1. bare θ-TaN(0001), ending in Ta, Cl atom (in Cl2Mo; bonded to Mo, and to 3 Ta of the surface) of reacted MoCl5 (split into Cl2Mo (on Ta) and 3 × Cl (on Ta)), adsorbate coverage of 1.12 per nm²: PBEsol ΔSCF on r2SCAN+rVV10 geometries (remark: not checked against measurements; the surface is metastable, as it has a lower form; other products may be lower) Cl 2p3/2 binding energy shift relative to Cl bonded to H in gas-phase HCl (work function of the adsorbate-free surface added) -1.47 eV
2. hydroxylated m-HfO2(001) at a bridging OH coverage of 7.6 nm⁻², Cl atom (in Cl4Ta; bonded to Ta; accepting an H bond from O) of the adsorbed product of the step O-H* + TaCl5 → O-TaCl4* + HCl, adsorbate coverage of 0.95 per nm²: r2SCAN ΔSCF on r2SCAN+rVV10 geometries (remark: not checked against measurements; the product may have lower forms) Cl 2p3/2 binding energy shift with respect to the mean Cl bonded to Ta in the free TaCl5 molecule (5 atoms) -2.76 eV, Cl 2p3/2 initial-state CLS relative to the Cl bonded to Ta in the free TaCl5 molecule, mean of 5 such atoms -1.81 eV, CLS_FS of Cl 2p3/2 with respect to Cl bonded to Ta in gaseous TaCl5, a mean over 5 such atoms -0.95 eV
3. hydroxylated α-Al2O3(0001), with 15.3 bridging OH per nm², Cl atom (bonded to Sn; accepting 2 H bonds from O; one of 2 alike) of intact adsorbed SnCl2, coverage 0.73 per nm²: r2SCAN ΔSCF on r2SCAN+rVV10 geometries (remark: not checked against measurements) Cl 2p3/2 XPS chemical shift referenced to the Cl atom bonded to Sn in the free SnCl2 molecule -2.98 eV, initial-state component of the Cl 2p3/2 binding energy shift with respect to Cl bound to Sn in gaseous SnCl2 -2.02 eV, final-state effect on the Cl 2p3/2 core-electron binding energy shift from Cl bonded to Sn in gaseous SnCl2 -0.96 eV
4. hydrogen-passivated Ge(100)-2×1 surface with a single H on every dimer atom, Cl atom (in Cl3Si; bonded to Si; one of 3 alike) of the adsorbed product of the step Ge-H* + SiCl4 → Ge-SiCl3* + HCl, adsorbate coverage of 0.78 per nm²: HSE06 ΔSCF on r2SCAN+rVV10 geometries (remark: not checked against measurements; the product may have lower forms) Cl 2p3/2 XPS chemical shift referenced to the Cl atom bonded to Si in the free SiCl4 molecule -2.41 eV
5. Pt(111) (clean surface), Cl atom (bonded to 3 Pt of the surface) of the adsorbed product of the step TaCl5 → TaCl4* + Cl*, adsorbate coverage of 0.94 per nm²: r2SCAN ΔSCF on r2SCAN+rVV10 geometries (remark: not checked against measurements; the program warned about the relaxation's electronic state; the product may have lower forms) ΔEB(Cl 2p3/2) + Φ(adsorbate-free surface), relative to the average over 5 Cl bonded to Ta in gaseous TaCl5 -1.80 eV, initial-state part of the Cl 2p3/2 shift (relative to Cl bonded to Ta in gaseous TaCl5, a mean over 5 such atoms, after adding the adsorbate-free surface's work function) 1.34 eV, final-state (screening) part of the Cl 2p3/2 shift (relative to Cl bonded to Ta in gaseous TaCl5, a mean over 5 such atoms, after adding the adsorbate-free surface's work function) -3.14 eV
6. amorphous InGaZnO4 with 6.9 OH per nm², Cl atom (bonded to Ta, and to Zn of the surface) of intact adsorbed TaCl5, coverage 0.86 per nm²: PBEsol ΔSCF on r2SCAN+rVV10 geometries (remark: not checked against measurements; one small patch, and a learned potential made the glass; the surface is metastable, as it has a lower form; at best metastable, as a reacted form is lower; a bond of the surface opens) Cl 2p3/2 binding energy shift with respect to the mean Cl bonded to Ta in the free TaCl5 molecule (5 atoms) -2.28 eV
7. fluorinated ZnO(10-10) surface of wurtzite, 11.9 F per nm², Cl atom (bonded to Hf, and to 2 Zn of the surface) of intact adsorbed HfCl4, adsorbate coverage of 0.75 per nm²: r2SCAN ΔSCF on r2SCAN+rVV10 geometries (remark: not checked against measurements; the surface is metastable, as it has a lower form; at best metastable, as a reacted form is lower; a bond of the surface opens) Cl 2p3/2 XPS chemical shift referenced to the Cl atom bonded to Hf in the free HfCl4 molecule -0.09 eV, initial-state component of the Cl 2p3/2 binding energy shift with respect to Cl bound to Hf in gaseous HfCl4 1.27 eV, final-state effect on the Cl 2p3/2 core-electron binding energy shift from Cl bonded to Hf in gaseous HfCl4 -1.36 eV
8. bare Au(111), Cl atom (in ClH2Si; bonded to Si) of the adsorbed product of the step SiH2Cl2 → SiH2Cl* + Cl*, coverage 0.86 per nm²: RPBE ΔSCF on r2SCAN+rVV10 geometries (remark: not checked against measurements; the real surface's full reconstruction is left out; the product may have lower forms) Cl 2p3/2 binding energy shift relative to Cl bonded to Si in gas-phase SiH2Cl2 (work function of the adsorbate-free surface added) -2.64 eV
9. pristine (010) facet of β-phase Ga2O3, Cl atom (bonded to Ga of the surface) of reacted AlCl3 (split into AlCl2 (on Ga and O) and Cl (on Ga)), adsorbate coverage of 0.73 per nm²: HSE06 ΔSCF on r2SCAN+rVV10 geometries (remark: not checked against measurements; the surface is metastable, as it has a lower form; other products may be lower) Cl 2p3/2 XPS chemical shift referenced to the Cl atom bonded to Al in the free AlCl3 molecule -2.18 eV
10. clean diamond(100) in the symmetric-dimer (2×1) structure, Cl atom (bonded to Hf; Cl-Hf 2.35 Å) of intact adsorbed HfCl4, adsorbate coverage of 0.99 per nm²: PBEsol ΔSCF on r2SCAN+rVV10 geometries (remark: not checked against measurements; a lower magnetic state wasn't used) Cl 2p3/2 XPS chemical shift referenced to the Cl atom bonded to Hf in the free HfCl4 molecule -1.92 eV
11. Ir(111) (clean surface), Cl atom (in Cl2MoO; bonded to Mo, and to Ir of the surface) of the adsorbed product of the step MoO2Cl2 → MoOCl2* + O*, adsorbate coverage of 0.98 per nm²: PBEsol ΔSCF on r2SCAN+rVV10 geometries (remark: not checked against measurements; the product may have lower forms) Cl 2p3/2 binding energy shift relative to Cl bonded to Mo in gas-phase MoO2Cl2 (work function of the adsorbate-free surface added) -2.21 eV
12. β-phase Si3N4(0001) with F and NH densities of 6.0 and 6.0 per nm², Cl atom (bonded to Ta; Cl-Ta 2.24 Å) of intact adsorbed TaCl5, adsorbate coverage of 0.67 per nm²: HSE06 ΔSCF on r2SCAN+rVV10 geometries (remark: not checked against measurements) Cl 2p3/2 binding energy shift with respect to the mean Cl bonded to Ta in the free TaCl5 molecule (5 atoms) -0.39 eV